Calculated properties

GGA-PBE run on ordered Hf0.4Ti0.6N (R-3m), biaxial ε_∥ = +1%, (0001) plane finished: density of states within about 0.2 eV of the Fermi level = 0.409 states/eV per atom, energy relative to the unstrained cell = 2.970 meV/atom, mean in-plane stress, positive in tension = 4.702 GPa
PET-OMAD-S (machine-learned potential) run on TaGe (P63/mmc), at 4 GPa, starting from the NiAs-type structure finished: volume = 16.1 Å³/atom